Q: What does ωB97M-V//r2SCAN+rVV10 give for the reaction O-SiMe3* + Zr(NMe2)4 → O-Zr(NMe2)3* + SiMe3(NMe2) (inhibitor's displacement; following O-H* + SiMe3(NMe2) → O-SiMe3* + HNMe2; the grafted Si is bonded to one O of the surface) on hydroxylated (101) surface of α-cristobalite SiO2, 4.9 OH nm⁻², all single silanols (lateral cell area of 1.63 nm²) (remark: not checked against measurements)?
A: The adsorption energy of the reactant before it reacts (negative values mean binding) is -1.03 eV and the reaction energy ΔE, separated reactants → separated products, at the most favorable site found is -0.91 eV.

Q: What does RPBE//r2SCAN+rVV10 give for the etch step (*Ge)2(*GeBr)GeBr + H2O(g) → (*Ge)2(*GeBr)Ge(OH) + HBr(g) (H2O replacing Br) on Ge(100)-(2×1), with one Br on each dimer atom (1.28 nm² cell) (remark: not checked against measurements)?
A: The ΔE_ads prior to reaction (< 0 when bound) is 0.17 eV, the net energy change from isolated reactants to isolated products is 0.54 eV, the E(adsorbed products) − E(separated reactants) is 0.52 eV and the energy required to desorb the volatile reaction product is 0.02 eV.

Task: estimate the HSE06-D3(BJ)//r2SCAN+rVV10 with a ωB97M-V cluster correction result for the etch step (*Si)3Si(OH) + HF(g) → (*Si)2SiF(OH) + *SiH (HF breaking the Si-Si back bond) on (111) face of silicon with all top-layer atoms singly terminated by OH (1.15 nm² slab model) (remark: not checked against measurements).
Answer: ΔE_ads prior to reaction (< 0 when bound) -0.71 eV and ΔE (separated reactants → product) -0.81 eV